Calculated properties

MgCd3Se2S2 (space group Cmm2) was studied in MACE-MPA-0 (machine-learned potential), where its G_VRH equals 14.79 GPa, its Hill-averaged Young's modulus equals 40.04 GPa, its maximum phonon frequency at Γ (simulation cell) equals 291.5 cm⁻¹, its energy of mixing ΔE_mix (reference states: MgCd3S4 and MgCd3Se4, both in space group P-43m) equals 5.770 meV atom⁻¹, its VRH Poisson's ratio equals 0.353 and its aggregate compressional wave velocity VP equals 3.845 km/s.
In experiments on Mg2GeO4 (spinel, Fd-3m), the shear modulus is 110 GPa (single crystal, 298 K). Mg2GeO4 (magnesium orthogermanate) (space group I-42d) was studied in DFT (PBEsol), where its G_VRH equals 34.37 GPa, its Hill-averaged Young's modulus equals 88.20 GPa, its c11 equals 90.98 GPa, its c12 equals 67.95 GPa, its c13 equals 46.88 GPa and its c33 equals 104.3 GPa.
Sc2SbTe (space group P4/mmm) was studied in PET-OMAD-S (machine-learned potential), where its G_VRH equals 38.91 GPa, its Hill-averaged Young's modulus equals 98.56 GPa, its c11 equals 116.7 GPa, its c12 equals 76.35 GPa, its c13 equals 16.20 GPa and its c33 equals 182.2 GPa.
Within SevenNet-l3i5 (machine-learned potential), HfTiNbC3 (space group I4mm) is found to have a G_VRH of 171.7 GPa, a Hill-averaged Young's modulus of 422.5 GPa, a c11 of 487.9 GPa, a c12 of 194.8 GPa, a c13 of 109.7 GPa and a c33 of 544.4 GPa.
Within PET-OMat-S (machine-learned potential), BaCoS2O8 (space group C2/m) (remark: doubtful: the cell is unstable against strain in DFT) is found to have a G_VRH of 25.58 GPa, a Hill-averaged Young's modulus of 65.90 GPa, a VRH Poisson's ratio of 0.288, an aggregate compressional wave velocity VP of 4.840 km/s, a polycrystalline transverse sound velocity of 2.640 km/s and a Debye temperature (elastic) of 358.3 K.
Within SevenNet-0+D3(BJ) (machine-learned potential), Ca3AlO4F (space group I4/mcm) is found to have a G_VRH of 63.91 GPa, a Hill-averaged Young's modulus of 159.4 GPa, a c11 of 171.9 GPa, a c12 of 64.45 GPa, a c13 of 63.83 GPa and a c33 of 224.2 GPa.
Within DFT (PBEsol), TiZrZn2 (space group P4/mmm) is found to have a G_VRH of 53.21 GPa, a Hill-averaged Young's modulus of 139.3 GPa, a c11 of 150.0 GPa, a c12 of 108.1 GPa, a c13 of 105.3 GPa and a c33 of 159.8 GPa.
Within DFT (PBEsol), AlB2AsPSb (space group Cm) is found to have a G_VRH of 70.37 GPa, a Hill-averaged Young's modulus of 171.3 GPa, a maximum phonon frequency at Γ (simulation cell) of 687.9 cm⁻¹, an energy of mixing ΔE_mix (reference states: AlB2P2Sb and AlB2As2Sb, both in space group P3m1) of 0.543 meV atom⁻¹, a VRH Poisson's ratio of 0.217 and an empirically predicted hardness HV of 10.62 GPa.
Ga9NAs8 (space group P31m) was studied in PET-MAD-S 1.6+D3(BJ) (machine-learned potential), where its G_VRH equals 45.06 GPa, its Hill-averaged Young's modulus equals 112.1 GPa, its c11 equals 140.0 GPa, its c12 equals 42.95 GPa, its c13 equals 34.18 GPa and its c33 equals 153.4 GPa.
Co3PdNi8 (space group C2/m) was studied in PET-OMat-S (machine-learned potential), where its G_VRH equals 91.65 GPa, its Hill-averaged Young's modulus equals 236.8 GPa, its maximum phonon frequency at Γ (simulation cell) equals 291.0 cm⁻¹, its energy of mixing ΔE_mix (reference states: CoNi2 and PdNi2, both in space group I4/mmm) equals 23.35 meV atom⁻¹, its VRH Poisson's ratio equals 0.292 and its aggregate compressional wave velocity VP equals 5.793 km/s.
Within MACE-MPA-0 (machine-learned potential), BaSr2ZnSi2O8 (space group P-3m1) is found to have a G_VRH of 46.30 GPa, a Hill-averaged Young's modulus of 120.7 GPa, a c11 of 160.4 GPa, a c12 of 80.24 GPa, a c13 of 53.33 GPa and a c33 of 233.2 GPa.
Li2BeGeSe4 (space group I-4) was studied in PET-OMAD-S (machine-learned potential), where its G_VRH equals 16.00 GPa, its Hill-averaged Young's modulus equals 42.36 GPa, its c11 equals 58.31 GPa, its c12 equals 24.45 GPa, its c13 equals 36.48 GPa and its c33 equals 50.36 GPa.
Within DFT (PBEsol), BaSrAg2Zn2 (space group P-3m1) is found to have a G_VRH of 11.34 GPa, a Hill-averaged Young's modulus of 30.81 GPa, a c11 of 68.26 GPa, a c12 of 43.04 GPa, a c13 of 31.35 GPa and a c33 of 30.70 GPa.
Within PET-MAD-S 1.6 (machine-learned potential), CdZn2SSe2 (space group Cm) is found to have a G_VRH of 24.81 GPa, a Hill-averaged Young's modulus of 65.41 GPa, a VRH Poisson's ratio of 0.318, an aggregate compressional wave velocity VP of 4.265 km/s, a polycrystalline transverse sound velocity of 2.202 km/s and a Debye temperature (elastic) of 256.5 K.
CuAl2Ga3O8 (space group R3m) was studied in HSE06 hybrid DFT, where its G_VRH equals 83.68 GPa, its Hill-averaged Young's modulus equals 220.1 GPa, its maximum phonon frequency at Γ (simulation cell) equals 761.3 cm⁻¹, its VRH Poisson's ratio equals 0.315, its aggregate compressional wave velocity VP equals 7.539 km/s and its polycrystalline transverse sound velocity equals 3.915 km/s.
MgHg2S3 (space group Cmc21) was studied in PET-OMAD-S (machine-learned potential), where its G_VRH equals 14.93 GPa, its Hill-averaged Young's modulus equals 41.18 GPa, its VRH Poisson's ratio equals 0.379, its aggregate compressional wave velocity VP equals 3.593 km/s, its polycrystalline transverse sound velocity equals 1.584 km/s and its Debye temperature (elastic) equals 183.9 K.
BeCd4Se2Te3 (space group Cm) was studied in SevenNet-l3i5 (machine-learned potential), where its G_VRH equals 14.69 GPa, its Hill-averaged Young's modulus equals 39.24 GPa, its VRH Poisson's ratio equals 0.336, its aggregate compressional wave velocity VP equals 3.317 km/s, its polycrystalline transverse sound velocity equals 1.650 km/s and its Debye temperature (elastic) equals 175.9 K.
SnZnSe2 (space group P63mc) was studied in rVV10, where its G_VRH equals 13.46 GPa, its Hill-averaged Young's modulus equals 35.85 GPa, its c11 equals 63.07 GPa, its c12 equals 31.45 GPa and its c13 equals 19.18 GPa.
CaAg2As2 (space group P-3m1) was studied in MACE-MPA-0 (machine-learned potential) (remark: doubtful: it relaxed to a cell whose proportions differ from the given one's by over 8%), where its G_VRH equals 16.20 GPa, its Hill-averaged Young's modulus equals 43.45 GPa, its c11 equals 69.22 GPa, its c12 equals 36.10 GPa, its c13 equals 33.52 GPa and its c33 equals 66.14 GPa.
Within Stillinger-Weber (force field), CdHg2STe2 (space group C222) (remark: doubtful: it relaxed to a cell whose proportions differ from the given one's by over 8%) is found to have a G_VRH of 7.39 GPa, a Hill-averaged Young's modulus of 20.87 GPa, a VRH Poisson's ratio of 0.412, an aggregate compressional wave velocity VP of 2.526 km/s, a polycrystalline transverse sound velocity of 0.977 km/s and a Debye temperature (elastic) of 107.8 K.
In2Al2GaSb4As (space group Imm2) was studied in SevenNet-l3i5 (machine-learned potential), where its G_VRH equals 17.09 GPa, its Hill-averaged Young's modulus equals 45.35 GPa, its VRH Poisson's ratio equals 0.327, its empirically predicted hardness HV equals 2.581 GPa, its aggregate compressional wave velocity VP equals 3.692 km/s and its polycrystalline transverse sound velocity equals 1.874 km/s.
CuAlSiSe4 (space group I-4) was studied in PET-OMat-S (machine-learned potential), where its G_VRH equals 27.33 GPa, its Hill-averaged Young's modulus equals 67.11 GPa, its c11 equals 63.65 GPa, its c12 equals 27.98 GPa, its c13 equals 29.96 GPa and its c33 equals 67.06 GPa.
Ti3RuCN (space group Imm2) was studied in MACE-MPA-0 (machine-learned potential), where its G_VRH equals 83.30 GPa, its Hill-averaged Young's modulus equals 214.8 GPa, its VRH Poisson's ratio equals 0.289, its aggregate compressional wave velocity VP equals 6.770 km/s, its polycrystalline transverse sound velocity equals 3.686 km/s and its Debye temperature (elastic) equals 531.5 K.
Within DFT (PBEsol), SnSi5 (space group Cmc21) is found to have a G_VRH of 37.19 GPa, a Hill-averaged Young's modulus of 94.79 GPa, a VRH Poisson's ratio of 0.275, an empirically predicted hardness HV of 5.615 GPa and an aggregate compressional wave velocity VP of 6.270 km/s.